{"compound": "trigonal Zn2Cu6Os6Ru3NiH2", "space_group": "P3m1, No. 156", "method": "r2SCAN", "mass per unit volume [g cm⁻³]": 13.89, "ΔE vs. competing phases [meV per atom]": 84, "cohesive energy of the solid [eV/atom]": 5.12, "density of states at the Fermi level [per eV per atom]": 0.48}
{"compound": "Ir2Sb3As3", "space_group": "R-3", "method": "r2SCAN+rVV10", "mass per unit volume [g cm⁻³]": 9.19, "ΔE vs. competing phases [meV per atom]": 21, "cohesive energy of the solid [eV/atom]": 4.51}
{"compound": "tetragonal Cu3Pd", "space_group": "I4/mmm, No. 139", "method": "r2SCAN", "mass per unit volume [g cm⁻³]": 9.95, "ΔE vs. competing phases [meV per atom]": 12, "cohesive energy of the solid [eV/atom]": 4.04, "density of states at the Fermi level [per eV per atom]": 0.31}
{"compound": "CsAgHfTeSe2", "space_group": "Cmcm", "method": "r2SCAN+rVV10", "mass per unit volume [g cm⁻³]": 6.53, "ΔE vs. competing phases [meV per atom]": 83, "cohesive energy of the solid [eV/atom]": 4.19}
{"compound": "trigonal NdSbSiO6", "space_group": "P312, No. 149", "method": "r2SCAN", "mass per unit volume [g cm⁻³]": 5.85, "ΔE vs. competing phases [meV per atom]": 46}
{"compound": "rhombohedral Sc2CoBiCaI4", "space_group": "R3m, No. 160", "method": "r2SCAN+rVV10", "mass per unit volume [g cm⁻³]": 5.26, "ΔE vs. competing phases [meV per atom]": 61, "cohesive energy of the solid [eV/atom]": 3.85}
{"compound": "wolframite-type MoNiO4", "method": "r2SCAN", "mass per unit volume [g cm⁻³]": 5.77, "ΔE vs. competing phases [meV per atom]": -69, "cohesive energy of the solid [eV/atom]": 5.45}
{"compound": "cubic Zr3YN4", "space_group": "Pm-3m, No. 221", "method": "LDA", "mass per unit volume [g cm⁻³]": 7.20, "ΔE vs. competing phases [meV per atom]": 43, "density of states at the Fermi level [per eV per atom]": 0.28}
{"compound": "orthorhombic Ir2Te3Se3", "space_group": "Pmn2_1, No. 31", "system": "spin polarization neglected", "method": "r2SCAN+rVV10", "mass per unit volume [g cm⁻³]": 9.04, "cohesive energy of the solid [eV/atom]": 4.13}
{"compound": "cubic Pd4Ce3H12", "space_group": "Im-3m, No. 229", "method": "r2SCAN", "mass per unit volume [g cm⁻³]": 6.78, "ΔE vs. competing phases [meV per atom]": 33, "cohesive energy of the solid [eV/atom]": 3.44, "density of states at the Fermi level [per eV per atom]": 0.25}
{"compound": "orthorhombic CaBa4TeO8", "space_group": "Cmmm, No. 65", "method": "r2SCAN+rVV10", "mass per unit volume [g cm⁻³]": 5.98, "ΔE vs. competing phases [meV per atom]": 19, "cohesive energy of the solid [eV/atom]": 5.33}
{"compound": "monoclinic AgNaSiS3", "space_group": "P2_1, No. 4", "system": "spin polarization neglected", "method": "r2SCAN+rVV10", "mass per unit volume [g cm⁻³]": 3.30, "cohesive energy of the solid [eV/atom]": 3.87}
{"compound": "orthorhombic Bi6Rh2Ni", "space_group": "Pnnm, No. 58", "method": "r2SCAN", "mass per unit volume [g cm⁻³]": 11.41, "ΔE vs. competing phases [meV per atom]": 26, "cohesive energy of the solid [eV/atom]": 3.38, "density of states at the Fermi level [per eV per atom]": 0.29}
{"compound": "rhombohedral Th7CeO16", "space_group": "R-3m, No. 166", "method": "r2SCAN", "mass per unit volume [g cm⁻³]": 9.64, "ΔE vs. competing phases [meV per atom]": 3, "cohesive energy of the solid [eV/atom]": 7.92}
{"compound": "trigonal Ti3Te2O12", "space_group": "P321, No. 150", "method": "r2SCAN", "mass per unit volume [g cm⁻³]": 4.72, "ΔE vs. competing phases [meV per atom]": 34, "cohesive energy of the solid [eV/atom]": 5.26}
{"compound": "monoclinic CdMgSb4SiBr8", "space_group": "Cm, No. 8", "method": "r2SCAN+rVV10", "mass per unit volume [g cm⁻³]": 4.37, "cohesive energy of the solid [eV/atom]": 2.87}
{"compound": "orthorhombic PtPdLaBa", "space_group": "Pmmn, No. 59", "method": "r2SCAN+rVV10", "mass per unit volume [g cm⁻³]": 8.78, "ΔE vs. competing phases [meV per atom]": 14, "cohesive energy of the solid [eV/atom]": 5.14, "density of states at the Fermi level [per eV per atom]": 0.65}
{"compound": "tetragonal ZrGe2", "space_group": "I4_1/amd, No. 141", "method": "r2SCAN", "mass per unit volume [g cm⁻³]": 7.17, "ΔE vs. competing phases [meV per atom]": -42, "cohesive energy of the solid [eV/atom]": 5.11, "density of states at the Fermi level [per eV per atom]": 0.26}
{"compound": "orthorhombic Al6Ca5O14", "space_group": "Cmc2_1, No. 36", "method": "r2SCAN", "mass per unit volume [g cm⁻³]": 3.06, "ΔE vs. competing phases [meV per atom]": 0, "cohesive energy of the solid [eV/atom]": 6.18, "measured": "density = 3067 kg/m³ (X-ray density)"}
{"compound": "D024 Pd3Ti", "space_group": "P6_3/mmc, No. 194", "method": "r2SCAN", "mass per unit volume [g cm⁻³]": 10.33, "ΔE vs. competing phases [meV per atom]": -83, "cohesive energy of the solid [eV/atom]": 4.90, "density of states at the Fermi level [per eV per atom]": 0.31}
{"compound": "MnSi2O6", "space_group": "C2/c", "method": "r2SCAN", "mass per unit volume [g cm⁻³]": 3.53, "ΔE vs. competing phases [meV per atom]": 93, "cohesive energy of the solid [eV/atom]": 5.86}
{"compound": "Mg6ScZr5N12", "space_group": "I-4m2", "method": "r2SCAN", "mass per unit volume [g cm⁻³]": 4.96, "ΔE vs. competing phases [meV per atom]": 42, "cohesive energy of the solid [eV/atom]": 5.72, "density of states at the Fermi level [per eV per atom]": 0.23}
{"compound": "Mg9Ga2O12", "space_group": "C2/m", "system": "no spin", "method": "r2SCAN", "mass per unit volume [g cm⁻³]": 4.17, "cohesive energy of the solid [eV/atom]": 5.15}
{"compound": "orthorhombic CrAg2O4", "method": "r2SCAN", "mass per unit volume [g cm⁻³]": 5.75, "ΔE vs. competing phases [meV per atom]": -54, "cohesive energy of the solid [eV/atom]": 4.11, "measured": "density = 5.625 g/cm³ (orthorhombic)"}